Calculated properties

| compound | case | method | remark | result |
|---|---|---|---|---|
| N2H4 adsorbed on the (0001) surface of Ru precovered with 3.1 Me-amd per nm² | 1.59 nm² cell, Me-amd: N,N'-dimethylacetamidinate | optB88-vdW//rev-vdW-DF2 | the same calculation in rev-vdW-DF2 missed its lab check on clean surfaces | energy of adsorption (negative = exothermic) -0.72 eV |
| atomic S adsorbed on bare monoclinic HfO2(-111) | coverage 0.76 per nm² | ωB97M-V//r²SCAN+rVV10 | not checked against measurements | adsorption energy, defined as E(adsorbate/surface) − E(surface) − E(free adsorbate) -2.58 eV |